Computed values

With vdW-DF-C09, we obtain for La2Y3Bi4Sb in Imm2 (remark: doubtful: it includes the strain energy of another functional's geometry) a formation energy referenced to the Immm phases of La5Bi4Sb and Y5Bi4Sb of 18.53 meV/atom.